First-principles data

A Ga atom (bonded to 4 O; 3.24 Å from the defect) at an O vacancy (charge +2; the missing O was bonded to 1 In and 2 Ga; nearest metals Ga at 2.2 Å, In at 2.5 Å, Ga at 2.7 Å, Ga at 3.2 Å and In at 3.7 Å) in amorphous InGaZnO4 quenched at 3 K/ps was studied in r2SCAN (remark: such values missed their lab check; a learned potential made the glass; includes a lasting rearrangement of the glass), where its C_Q (e²qQ/h) of ⁷¹Ga equals 30.7 MHz and its quadrupolar asymmetry parameter ηQ equals 0.66.